{"compound": "SiF2I_ads → SiFI_ads + F_ads on silicon-terminated CoSi2(111)", "method": "optB88-vdW//rev-vdW-DF2", "remark": "the same calculation in rev-vdW-DF2 missed its lab check", "activation energy from the adsorbed reactant [eV]": 0.56}
{"compound": "reaction Ru(acac)(CO)* → Ru(acac)* + CO* on Ru/Si-terminated CsCl-type RuSi(110)", "system": "acac: acetylacetonate", "method": "RPBE//rev-vdW-DF2", "activation energy from the adsorbed reactant [eV]": 0.42}
{"compound": "the reaction CH3CHC* → CH2CHC* + H* on Al/Sc-terminated Al3Sc(111)", "method": "RPBE//rev-vdW-DF2", "activation energy from the adsorbed reactant [eV]": 0.94}
{"compound": "SiBrN(CH3)2* → SiN(CH3)2* + Br* on Si-terminated TiSi(210) (b < c < a)", "method": "RPBE//rev-vdW-DF2", "activation energy from the adsorbed reactant [eV]": 0.08}
{"compound": "the reaction RhO* → Rh* + O* on Rh(211)", "method": "r2SCAN+rVV10//rev-vdW-DF2", "remark": "the same calculation in rev-vdW-DF2 missed its lab check; the slab's lower magnetic state isn't used", "activation energy from the adsorbed reactant [eV]": 0.69}
{"compound": "I transfer from adsorbed SiI3OC(CH3)(CHC(CH3)(O)) to the Si-terminated (011) surface of MnP-type RhSi (lattice constants b < a < c) to form SiI2OC(CH3)(CHC(CH3)(O))* and I*", "method": "r2SCAN+rVV10//rev-vdW-DF2", "remark": "the same calculation in rev-vdW-DF2 missed its lab check; a lower, chelated state may have been missed", "activation energy from the adsorbed reactant [eV]": 0.53}
{"compound": "formation of Mo((CH3)3CN)* and O* from MoO((CH3)3CN)* on the (110) surface of molybdenum", "method": "RPBE//rev-vdW-DF2", "remark": "a ligand is bound by another atom than usual; the saddle has no imaginary mode on a rigid slab; the barrier may be too low, as DFT didn't follow the whole path; an earlier saddle may be higher", "activation energy from the adsorbed reactant [eV]": 0.35}
{"compound": "the reaction BF2* → BF* + F* on Ru(0001)", "method": "optB88-vdW//rev-vdW-DF2", "remark": "the same calculation in rev-vdW-DF2 missed its lab check", "activation energy from the adsorbed reactant [eV]": 0.73}
{"compound": "the reaction Mo(NH3)F* → Mo(NH3)* + F* on Mo/N-terminated β-Mo2N(001)", "method": "r2SCAN+rVV10//rev-vdW-DF2", "remark": "the same calculation in rev-vdW-DF2 missed its lab check", "activation energy from the adsorbed reactant [eV]": 0.61}
{"compound": "CH2CH(a) → CH2(a) + CH(a), CoSi(100), Co/Si termination", "method": "rev-vdW-DF2", "remark": "this method missed its lab check", "activation energy from the adsorbed reactant [eV]": 1.61}
{"compound": "O2* dissociation into 2 O* on the Al/Rh-terminated RhAl(110) surface", "method": "r2SCAN+rVV10//rev-vdW-DF2", "remark": "the same calculation in rev-vdW-DF2 missed its lab check; it probably has a faster way to split", "activation energy from the adsorbed reactant [eV]": 0.05, "transition-state energy relative to the gas-phase reactant [eV]": -1.29}
{"compound": "CH3CH_ads → CH2CH_ads + H_ads on aluminum-terminated Al3Ta(110)", "method": "r2SCAN+rVV10//rev-vdW-DF2", "remark": "the same calculation in rev-vdW-DF2 missed its lab check", "activation energy from the adsorbed reactant [eV]": 1.23}
{"compound": "the reaction TiCp(NH)Cl2* → TiCpNCl2* + H* on N/Ti-terminated TiN(100)", "method": "rev-vdW-DF2", "remark": "this method missed its lab check", "activation energy from the adsorbed reactant [eV]": 1.06}
{"compound": "reaction Ni(Cp)* → Ni(cyclo[CCHCHCHCH])* + H* on Ni-terminated δ-Ni2Si(100) (axes b < a < c)", "method": "RPBE//rev-vdW-DF2", "activation energy from the adsorbed reactant [eV]": 0.96}
{"compound": "cyclo[C(CHCH2)CHCHCHCH]* + * → cyclo[C(CHCH)CHCHCHCH]* + H* over Ir(211)", "method": "optB88-vdW//rev-vdW-DF2", "remark": "the same calculation in rev-vdW-DF2 missed its lab check", "activation energy from the adsorbed reactant [eV]": 0.80}
{"compound": "the reaction CHCOH* → CHCO* + H* on Co(0001)", "method": "rev-vdW-DF2", "remark": "this method missed its lab check", "activation energy from the adsorbed reactant [eV]": 0.94, "transition-state energy relative to the gas-phase reactant [eV]": -2.38}
{"compound": "AlCl2I* -> AlCl2* + I* on γ-TiAl(110) with Al termination", "method": "optB88-vdW//rev-vdW-DF2", "remark": "the same calculation in rev-vdW-DF2 missed its lab check; the saddle is mainly another motion than the bond's breaking", "activation energy from the adsorbed reactant [eV]": 0.10, "transition-state energy relative to the gas-phase reactant [eV]": -2.00}
{"compound": "the reaction AlCl* → Al* + Cl* on Al/Ni-terminated NiAl(110)", "method": "optB88-vdW//rev-vdW-DF2", "remark": "the same calculation in rev-vdW-DF2 missed its lab check; the saddle has no imaginary mode on a rigid slab", "activation energy from the adsorbed reactant [eV]": 1.12, "transition-state energy relative to the gas-phase reactant [eV]": -1.14}
{"compound": "Ti(C2H5)F3_ads → Ti(C2H4)F3_ads + H_ads on aluminum-terminated Al3Ti(110)", "method": "rev-vdW-DF2", "remark": "this method missed its lab check; the barrier may be too low, as DFT didn't follow the whole path", "activation energy from the adsorbed reactant [eV]": 0.76}
{"compound": "CH2CH dissociation into CH2 and CH on the Si-terminated (011) surface of PtSi (lattice axes b < a < c)", "method": "rev-vdW-DF2", "remark": "this method missed its lab check", "activation energy from the adsorbed reactant [eV]": 2.11}
{"compound": "surface reaction CHCHCHCHCHC_ads → CHCHCCHCHC_ads + H_ads on single-crystal Ni(111)", "method": "optB88-vdW//rev-vdW-DF2", "remark": "the same calculation in rev-vdW-DF2 missed its lab check", "activation energy from the adsorbed reactant [eV]": 0.70}
{"compound": "splitting of CH3CH* into CH3* and CH* on the RuAl(100) surface with aluminum as the outermost layer", "method": "RPBE//rev-vdW-DF2", "activation energy from the adsorbed reactant [eV]": 1.69}
{"compound": "Ta(NH2)Br2* isomerization to Ta(HBr)(NH)Br* on ε-TaN(10-11) (N termination)", "method": "RPBE//rev-vdW-DF2", "remark": "only an estimate, as no saddle converged", "activation energy from the adsorbed reactant [eV]": 1.56}
{"compound": "H-loss step CNH* → CN* + H* on the ScSi(010) slab (Sc/Si-terminated, bulk cell edges c < a < b)", "method": "optB88-vdW//rev-vdW-DF2", "remark": "the same calculation in rev-vdW-DF2 missed its lab check", "activation energy from the adsorbed reactant [eV]": 1.08}